PBE+D3 run on 1T-SnSe2 [P-3m1], sheet, 3 layers finished: ionization potential (IP) = 5.90 eV
HSE06@PBE run on ordered WSe₁.₅Te₀.₅ [Pmn2₁, orthorhombic], nanosheet, 2-layer (remark: doubtful) finished: conduction band minimum below the vacuum level = 3.03 eV
DFT (PBEsol) run on ordered Hg₀.₅Zn₀.₅S(11-20) slab [P3m1, trigonal], thickness t = 3.9 Å finished: conduction band minimum below the vacuum level = 3.86 eV
LAK run on GaAl₂AsSb₂(11-20) slab [P3m1, trigonal], thickness t = 4.3 Å finished: ionization potential (IP) = 5.35 eV
HSE06 hybrid DFT run on ordered Ga₀.₅Al₀.₅P₀.₅Sb₀.₅(11-20) slab [P3m1, trigonal], thickness t = 6.1 Å finished: calculated E_g^dir = 1.427 eV
rev-vdW-DF2 run on paralaurionite (HPbOCl), nanosheet, 1L finished: ionization potential (IP) = 6.14 eV
PET-OMAD-S+D3(BJ) (machine-learned potential) run on BiSbSe3 [C2/m] finished: volume per atom = 24.8 A^3/atom
DFT (PBE) run on MgSiN2, (110) film, about 10 Å thick (on the ordered crystal's own axes), with Be for the outermost Mg finished: conduction band minimum below the vacuum level = 3.46 eV
DFT (PBEsol) run on CuInSnO4 [Imma] finished: formation enthalpy = -1.24 eV per atom
DFT-LDA run on NiCuAl₃(11-20) slab [P3m1, trigonal], thickness t = 4.1 Å finished: work function = 4.84 eV
DFT (PBEsol) run on SrSiN₂(010) slab [P2₁/c, monoclinic], thickness t = 3.6 Å finished: E_surf = 1.46 J/m²
HSE06@PBE run on ordered In₀.₆Al₀.₄P₀.₄As₀.₆(010) slab [Cm, monoclinic], thickness t = 8.3 Å finished: ionization potential (IP) = 5.68 eV